crystal	symmetry	system	method	CBM depth below vacuum [eV]
tetragonal Bi₂BrClO₂	P4mm, No. 99	2D sheet, layer number N = 1	r2SCAN+rVV10	4.6
RbTlI2	R-3m	(10-10) surface, 4.3 Å film	optB88-vdW	3.7
orthorhombic AlGaIn₃Sb₅	Imm2, No. 44	(100)-oriented surface, 6.8 Å thin film	HSE	4.4
monoclinic PtSe₆Sn₂	C2/m, No. 12	2D sheet, layer number N = 1	optPBE-vdW	4.8